DFT results

Calculations on cubic Ni6ZnSn (Fm-3m) with r²SCAN, from the optical spectrum yield an intraband plasma energy ħω_p of 3.74 eV.
Calculations on orthorhombic Fe5Sn (Cmmm) with r²SCAN+rVV10, from the optical spectrum yield an intraband plasma energy ħω_p of 5.41 eV.
Calculations on Mn2Pd6Cu (P42/mnm) with r²SCAN+rVV10, from the optical spectrum yield an intraband plasma energy ħω_p of 4.03 eV.
With r²SCAN, from the optical spectrum, we obtain for cubic CsMn(CN)3 (Fm-3m) an intraband plasma energy ħω_p of 1.79 eV.
Calculations on orthorhombic Ta13W3 (Amm2) with r²SCAN+rVV10, from the optical spectrum yield an intraband plasma energy ħω_p of 7.43 eV.
Calculations on cubic ZrTi3N (Pm-3m) with r²SCAN, from the optical spectrum yield an intraband plasma energy ħω_p of 4.08 eV.
With r²SCAN, from the optical spectrum, we obtain for NdNiGe2 (Cmcm) an intraband plasma energy ħω_p of 4.48 eV.
With PBEsol, from the optical spectrum, we obtain for TiVC2 (R-3m) (wavelength: 633, thickness: 10) an intraband plasma energy ħω_p of 4.76 eV.
With r²SCAN+rVV10, from the optical spectrum, we obtain for LiRh2Sb (Fm-3m) an intraband plasma energy ħω_p of 4.69 eV.
With r²SCAN, from the optical spectrum, we obtain for hexagonal SrMg3Ga2 (P6/mmm) an intraband plasma energy ħω_p of 5.39 eV.
Calculations on μ-Nb6Co7 (R-3m) with r²SCAN+rVV10, from the optical spectrum yield an intraband plasma energy ħω_p of 2.12 eV.
Calculations on tetragonal Mn5GeB2 (I4/mcm) with r²SCAN, from the optical spectrum yield an intraband plasma energy ħω_p of 2.51 eV.
With r²SCAN+rVV10, from the optical spectrum, we obtain for orthorhombic HgSnSe (Cmme) an intraband plasma energy ħω_p of 3.43 eV.
With r²SCAN, from the optical spectrum, we obtain for cubic SrPtGe (P2_13) an intraband plasma energy ħω_p of 2.73 eV.
Calculations on orthorhombic LaMg4Zn2 (Pnnm) with r²SCAN, from the optical spectrum yield an intraband plasma energy ħω_p of 3.39 eV.
With r²SCAN, from the optical spectrum, we obtain for tetragonal Ti4CO (I4_1md) an intraband plasma energy ħω_p of 2.72 eV.
With r²SCAN+rVV10, from the optical spectrum, we obtain for tetragonal InGaBi2 (P-4m2) an intraband plasma energy ħω_p of 3.47 eV.
Calculations on NdFe2Al (Pmma) with r²SCAN+rVV10, from the optical spectrum yield an intraband plasma energy ħω_p of 3.11 eV.
With r²SCAN+rVV10, from the optical spectrum, we obtain for Cu2TeS2 (C2/m) an intraband plasma energy ħω_p of 3.87 eV.
With r²SCAN, from the optical spectrum, we obtain for monoclinic Er2Mo2C3 (C2/m) an intraband plasma energy ħω_p of 3.06 eV.
Calculations on orthorhombic Ho5Tl2Sb2 (Cmce) with r²SCAN, from the optical spectrum yield an intraband plasma energy ħω_p of 1.48 eV.
With r²SCAN, from the optical spectrum, we obtain for tetragonal Ti5In2Sb (I4/mmm) an intraband plasma energy ħω_p of 2.53 eV.
With r²SCAN+rVV10, from the optical spectrum, we obtain for orthorhombic PdGe2 (Pnnm) an intraband plasma energy ħω_p of 5.29 eV.
With r²SCAN, from the optical spectrum, we obtain for Heusler Pd2MnGe (Fm-3m) an intraband plasma energy ħω_p of 6.42 eV.
With r²SCAN, from the optical spectrum, we obtain for hexagonal HfWSi (P-62m) an intraband plasma energy ħω_p of 2.96 eV.
With r²SCAN, from the optical spectrum, we obtain for trigonal HgSbP (P3m1) an intraband plasma energy ħω_p of 5.22 eV.
Calculations on Tb6Ni2Hg (Immm) with r²SCAN, from the optical spectrum yield an intraband plasma energy ħω_p of 1.92 eV.
Calculations on Sr3Ni4Zn4 (I-43m) with r²SCAN, from the optical spectrum yield an intraband plasma energy ħω_p of 3.20 eV.
With r²SCAN, from the optical spectrum, we obtain for cubic NiGaSn (F-43m) an intraband plasma energy ħω_p of 7.33 eV.
Calculations on La4HfN5 (I4) with r²SCAN, from the optical spectrum yield an intraband plasma energy ħω_p of 2.74 eV.
With r²SCAN, from the optical spectrum, we obtain for Nb3Mo5 (Im-3m) an intraband plasma energy ħω_p of 7.74 eV.
With r²SCAN+rVV10, from the optical spectrum, we obtain for LaCoGe3 (I4mm) an intraband plasma energy ħω_p of 3.55 eV.